DFT results

pseudobrookite MgTi2O5, S_{O} center (next to 1 Mg and 3 Ti), on 1 of 30 sublattice sites by HSE06 → computed widest gap in the density of states around EF 3.519 eV, computed energy of the lowest unoccupied state relative to the highest occupied state 3.519 eV [experiment: undoped MgTi2O5 (pseudobrookite, Cmcm): band gap 3.4 eV]
MgAg2SiSSe3 in Cm, #8 by r2SCAN → computed widest gap in the density of states around EF 1.357 eV, computed energy of the lowest unoccupied state relative to the highest occupied state 1.357 eV
GaBP2 in Pmc21, neutral B-on-Ga antisite, 32-atom cell by r2SCAN+D3(BJ)-ATM → computed widest gap in the density of states around EF 0.533 eV, computed energy of the lowest unoccupied state relative to the highest occupied state 0.533 eV
ordered Ga0.375Al0.625As in Pmm2, #25, neutral Ga_{Al} center (site 2 of 4), 64 atoms/cell by HSE06 → computed widest gap in the density of states around EF 2.080 eV, computed energy of the lowest unoccupied state relative to the highest occupied state 2.080 eV
wollastonite-type CaGeO3, Mn_{Ge} center (site 2 of 3), on 1 of 6 sublattice sites by LDA (remark: doubtful) → computed widest gap in the density of states around EF 1.173 eV
orthorhombic Al2 B1 In1 P4 in Amm2, zinc replacing boron, on 1 of 4 sublattice sites by PBEsol → computed widest gap in the density of states around EF 0.676 eV, computed energy of the lowest unoccupied state relative to the highest occupied state 0.000 eV
HfTi2Pt4Sb4 in I-42m by HSE06 → computed widest gap in the density of states around EF 1.474 eV, computed energy of the lowest unoccupied state relative to the highest occupied state 1.474 eV
Li2TaNbO6 in Pmm2, #25, neutral V_{O} center (next to 2 Li, 1 Nb and 1 Ta), 40 atoms/cell by r2SCAN50 → computed widest gap in the density of states around EF 3.562 eV, computed energy of the lowest unoccupied state relative to the highest occupied state 3.155 eV, total magnetic moment per cell 2 μB, largest atomic spin magnetic moment 0.514 μB
1T-HfS2, Mn_{Hf} center, on 1 of 9 sublattice sites by CAM-B3LYP → computed widest gap in the density of states around EF 3.608 eV, computed energy of the lowest unoccupied state relative to the highest occupied state 3.608 eV, total magnetic moment per cell 3 μB, largest atomic spin magnetic moment 3.462 μB [experiment: HfS2 (P-3m1): band gap 1.96 eV (n-type)]
Ge2Si in Pmm2, #25 by HSE06 → computed widest gap in the density of states around EF 0.882 eV, computed energy of the lowest unoccupied state relative to the highest occupied state 0.882 eV
tetragonal perovskite SrHfO3, Ti_{Sr} center, on 1 of 8 sublattice sites by r2SCAN → computed widest gap in the density of states around EF 2.899 eV, computed energy of the lowest unoccupied state relative to the highest occupied state 1.180 eV [experiment: undoped SrHfO3 (cubic perovskite, Pm-3m): band gap 6.1 eV]
ZnTiNb2O8 in P2, #3, Al_{Zn} center, on 1 of 4 sublattice sites by HSE06 → computed widest gap in the density of states around EF 3.721 eV, computed energy of the lowest unoccupied state relative to the highest occupied state 0.000 eV, total magnetic moment per cell 1 μB, largest atomic spin magnetic moment 0.200 μB